Simulation summary

Crystal	Case	Functional	Remark	Result
a-Al$_{2}$O$_{3}$ slab with 7.2 surface OH per nm²	reaction O-H* + MoCl5 → O-MoCl4* + HCl at a full inhibitor layer of benzoic acid (bound by PhCOOH + OH* → C7H5O2* + H2O; 4.5 per nm²), 1.11 nm² cell, gas at 10 Pa	transition-state theory on optB88-vdW//r2SCAN+rVV10	not checked against measurements; from a constrained structure, not a true saddle; one patch of a glass that a learned potential made; the final products' energy is unknown; the slab has a lower form; with estimated vibrations	log10 of the net turnover frequency in s⁻¹ at 250 °C, neglecting competing reactions -42.9; log10 of the net turnover frequency in s⁻¹ at 400 °C, neglecting competing reactions -33.9; log10 of the net turnover frequency in s⁻¹ at 550 °C, neglecting competing reactions -28.1
bare Cu(111)	bis(ethylcyclopentadienyl)ruthenium adsorbed on a full inhibitor layer of p-toluidine (bound by toluidine → C7H8N* + ½ H2; 4.0 per nm²), less one molecule per cell,, 1.48 nm² cell	r2SCAN+rVV10	not checked against measurements	energy change on adsorption of the intact molecule (negative if bound) -0.82 eV
a-SiO$_{2}$ slab with 4.1 surface OH per nm²	reaction O-[C3H9Si]* + CoCp(CO)2 → O-Co(CO)2* + [C3H9Si]C5H5 (CoCp(CO)2 = dicarbonyl(cyclopentadienyl)cobalt) at a full inhibitor layer of (dimethylamino)trimethylsilane (bound by SiMe3(NMe2) + H* → SiC3H9* + C2H7N; 2.8 per nm²), less one molecule per cell,, 1.45 nm² cell, gas at 10 Pa	transition-state theory on r2SCAN+rVV10	not checked against measurements; from a constrained structure, not a true saddle; one patch of a glass that a learned potential made; the slab has a lower form; with estimated vibrations	log₁₀ of the Arrhenius prefactor for the surface reaction starting from the adsorbed state, in s⁻¹, at 250 °C 12.8; log10 of the first-order rate constant for reaction of the adsorbed species, in s⁻¹, at 250 °C -25.6
clean W(110)	HfCl4 adsorbed on a full inhibitor layer of phenylphosphonic acid (bound by PhPO3H2 → PC6H6O3* + ½ H2; 2.0 per nm²), less one molecule per cell,, 1.48 nm² cell	optB88-vdW//r2SCAN+rVV10	not checked against measurements	energy change on adsorption of the intact molecule (negative if bound) -2.76 eV
disordered RuO$_{2}$ adlayer on Ru(0001) with surface OH coverage of 3.8 per nm² (model of native RuOx on Ru)	reaction O-H* + Ru(EtCp)2 → O-Ru(EtCp)* + EtCpH (Ru(EtCp)2 = bis(ethylcyclopentadienyl)ruthenium) at a full inhibitor layer of pyridine (bound by pyridine → pyridine*; 1.9 per nm²), less one molecule per cell,, 1.57 nm² cell, gas at 10 Pa	transition-state theory on rev-vdW-DF2//r2SCAN+rVV10	not checked against measurements; its electronic state is in doubt; one patch of a glass that a learned potential made; with estimated vibrations	log10 of the first-order rate constant for reaction of the adsorbed species, in s⁻¹, at 250 °C -4.6
a-HfO$_{2}$ slab with 6.7 surface OH per nm²	reaction SiMe2(nOct)(NMe2) → SiMe2(nOct)* + NMe2* (SiMe2(nOct)(NMe2) = (dimethylamino)dimethyl(octyl)silane), 2.39 nm² cell, gas at 10 Pa	transition-state theory on optB88-vdW//r2SCAN+rVV10	r2SCAN+rVV10 missed its lab check on sticking probabilities; includes a rearrangement of the surface; one patch of a glass that a learned potential made; with estimated vibrations	log10 of the first-order rate constant for reaction of the adsorbed species, in s⁻¹, at 250 °C -5.7
clean Mo(110)	reaction [O]* + MoOF4 → F* + [O]MoOF3* at a full inhibitor layer of acetic acid (bound by AcOH → C2H3O* + O* + ½ H2; 3.9 per nm²), 1.54 nm² cell, gas at 10 Pa	transition-state theory on rev-vdW-DF2//r2SCAN+rVV10	not checked against measurements; with estimated vibrations	lg(r$_{f}$ / s⁻¹) per site, reverse reaction excluded, T = 400 °C 4.2
clean Ru(0001)	reaction Ir(acac)3 → C15H20IrO6* + H* (by C-H scission; Ir(acac)3 = tris(acetylacetonato)iridium) at a full inhibitor layer of (dimethylamino)trimethylsilane (bound by SiMe3(NMe2) → SiC5H14N* + ½ H2; 1.9 per nm²), less one molecule per cell,, 1.57 nm² cell	rev-vdW-DF2//r2SCAN+rVV10	not checked against measurements	ΔE‡ relative to the separated reactants -0.76 eV; activation barrier from the adsorbed state 0.05 eV; change in transition-state energy on inhibition, inhibited minus uninhibited, most favourable site on each surface 1.69 eV; ΔE$_{rxn}$ (separated reactants → adsorbed products) -1.15 eV
β-Si3N4(0001) with 6.0 Cl and 6.0 NH per nm²	reaction Cl* + Hf(NEtMe)4 → NEtMe* + HfCl(NEtMe)3 (Hf(NEtMe)4 = tetrakis(ethylmethylamido)hafnium), 1.50 nm² cell	HSE06-D3(BJ)//r2SCAN+rVV10	not checked against measurements	ΔE$_{rxn}$ (separated reactants → adsorbed products) -1.61 eV; reaction energy from the separated reactants to the separated products -0.85 eV; gaseous product desorption energy 0.75 eV
TiN (100), bare	bis(cyclopentadienyl)nickel adsorbed, 1.16 nm² cell	transition-state theory on r2SCAN+rVV10	not checked against measurements; the adsorbed molecule has a nearly broken bond	Arrhenius activation energy E$_{a}$,des for desorption of the intact molecule, T = 250 °C 1.77 eV; log10 of the pre-exponential factor for molecular desorption in s⁻¹ at 250 °C 16.9; lg(k$_{des}$/s⁻¹), molecular desorption, T = 150 °C -4.2; lg(k$_{des}$/s⁻¹), molecular desorption, T = 250 °C -0.2; lg(k$_{des}$/s⁻¹), molecular desorption, T = 350 °C 2.6; lg(k$_{des}$/s⁻¹), molecular desorption, T = 450 °C 4.5
bare Co(0001)	reaction Hf(MeCp)2Me2 → Hf(MeCp)Me2* + MeCp* (Hf(MeCp)2Me2 = dimethylbis(methylcyclopentadienyl)hafnium), 1.47 nm² cell, gas at 10 Pa	transition-state theory on optB88-vdW//r2SCAN+rVV10	r2SCAN+rVV10 missed its lab check on sticking probabilities; from a constrained structure, not a true saddle; with estimated vibrations	log10 of the first-order rate constant for reaction of the adsorbed species, in s⁻¹, at 250 °C 4.0
clean Pt(111)	reaction Ru(acac)3 → Ru(acac)2* + acac* (Ru(acac)3 = tris(acetylacetonato)ruthenium), 1.67 nm² cell, gas at 10 Pa	transition-state theory on optB88-vdW//r2SCAN+rVV10	r2SCAN+rVV10 missed its lab check on sticking probabilities; a higher saddle may lie on the way; a structure isn't fully relaxed; its electronic state is in doubt; the adsorbed molecule has a nearly broken bond; the product can fall back, so it assumes a further step that takes 1 s; the saddle may be that of another motion	log10 of the net turnover frequency in s⁻¹ at 150 °C, neglecting competing reactions -2.0; log10 of the net turnover frequency in s⁻¹ at 250 °C, neglecting competing reactions -1.6; log10 of the net turnover frequency in s⁻¹ at 350 °C, neglecting competing reactions -1.4; log10 of the net turnover frequency in s⁻¹ at 450 °C, neglecting competing reactions -2.2
wurtzite CoO(0001) with 5.7 bridging OH per nm² (a model of cobalt's native oxide)	reaction O-H* + Hf(NMe2)4 → O-Hf(NMe2)3* + HNMe2 (Hf(NMe2)4 = tetrakis(dimethylamido)hafnium) at a full inhibitor layer of butylphosphonic acid (bound by BuPO3H2 → PC4H10O3* + H*; 2.8 per nm²), less one molecule per cell,, 1.40 nm² cell, gas at 10 Pa	transition-state theory on optB88-vdW//r2SCAN+rVV10	not checked against measurements; a product has no bond to the surface, and might desorb; this method nearly closes the oxide's gap; with estimated vibrations	E$_{a}$ for desorption of the gaseous product (Arrhenius, 250 °C) 0.59 eV; base-10 logarithm of the product desorption rate constant in s⁻¹ at 250 °C 11.2
pristine Ge(100) with tilted dimers in a p(2×2) arrangement	reaction Si2H6 → SiH2(SiH3)* + H*, 1.28 nm² cell	r2SCAN+rVV10	-	d_Si-Ge (new bond, product state) 2.39 Å; d_H-Ge (new bond, product state) 1.55 Å
hydroxylated m-ZrO$_{2}$($\bar{1}$11), bridging OH coverage 4.5 nm⁻²	reaction O-[C3H9Si]* + MoO2Cl2 → O-MoO2Cl* + [C3H9Si]Cl at a full inhibitor layer of (dimethylamino)trimethylsilane (bound by SiMe3(NMe2) + H* → SiC3H9* + C2H7N; 3.0 per nm²), 1.33 nm² cell, gas at 10 Pa	transition-state theory on r2SCAN+rVV10	not checked against measurements; from a constrained structure, not a true saddle; the top may be a constrained point on the way into the layer; with estimated vibrations	log₁₀ of the Arrhenius prefactor for the surface reaction starting from the adsorbed state, in s⁻¹, at 400 °C 10.6; log10 of the first-order rate constant for reaction of the adsorbed species, in s⁻¹, at 400 °C 3.9; lg of the reactive collision probability at the surface at 400 °C -11.4
bare CoSi2(111), ending in a Si-Co-Si trilayer	reaction MoCl5 → MoCl4* + Cl* at a full inhibitor layer of (dimethylamino)trimethylsilane (bound by SiMe3(NMe2) → SiC5H14N* + H*; 2.7 per nm²), less one molecule per cell,, 1.10 nm² cell, gas at 10 Pa	transition-state theory on rev-vdW-DF2//r2SCAN+rVV10	not checked against measurements; from a constrained structure, not a true saddle; with estimated vibrations	log10 of the reverse rate constant in s⁻¹ at 400 °C 11.3
ZnO(0001) (wurtzite, hydroxylated, bridging OH 5.6/nm²)	MoF6 adsorbed, 1.08 nm² cell, gas at 10 Pa	transition-state theory on HSE06-D3(BJ)//r2SCAN+rVV10	not checked against measurements; includes a rearrangement of the surface; the polar slab has an unscreened field	log10 of the equilibrium site occupancy (fraction of sites) by the intact molecule at 250 °C, neglecting reactions 0.0
model native oxide of Mo: a-MoO$_{3}$, 4.1 OH nm⁻²	reaction O-H* + MoCl5 → O-MoCl4* + HCl at a full inhibitor layer of (dimethylamino)trimethylsilane (bound by SiMe3(NMe2) + H* → SiC3H9* + C2H7N; 2.7 per nm²), 1.46 nm² cell	optB88-vdW//r2SCAN+rVV10	not checked against measurements; a product has no bond to the surface, and might desorb; a surface atom is drawn up, over an unknown barrier; an electron may have moved between the precursor and the surface; its electronic state is in doubt; may be too low, as electrons probably enter the slab's coarsely sampled conduction band; one patch of a glass that a learned potential made	reaction energy from the separated reactants to the separated products -0.91 eV